First-principles data

Compound & Symmetry & System & Functional & Remark & Magnetization M [μ_B/atom] \\
\hline
Cr$_{5}$Fe$_{3}$(010) slab & Cmmm, no. 65 & 3.9 Å slab & DFT (PBEsol) & doubtful: the cells may be in different spin or electronic states, so their differences needn't come from the stated change & 0.88 \\
MgCrAlO$_{4}$ spinel & Imma, no. 74 & - & optB88-vdW & - & 0.43 \\
CmCl$_{3}$ & P6$_{3}$/m, no. 176 & - & DFT (PBEsol) & - & 1.75 \\
Ti$_{4}$CrPd$_{3}$(110) slab & P4/mmm, no. 123 & 8.3 Å slab & DFT (PBEsol) & - & 0.08 \\
double perovskite MgLa$_{2}$IrO$_{6}$(010) slab & - & 11.2 Å slab & DFT (PBEsol) & - & 0.10 \\
Fe$_{7}$Co(11$\bar{2}$0) slab & P$\bar{6}$m2, no. 187 & 3.6 Å slab & hybrid DFT (HSE06) & doubtful: the cells may differ in a second way, such as a distortion that only some of them made, so their differences needn't come from the stated change & 2.93 \\
TiCo$_{3}$ & - & film, in (0001) orientation,, approx. thickness 8 Å, Ta instead of the outermost Ti & BEEF-vdW & - & 0.66 \\
CoPd$_{4}$Pt$_{4}$ & Cm, no. 8 & - & DFT (r2SCAN) & - & 0.51 \\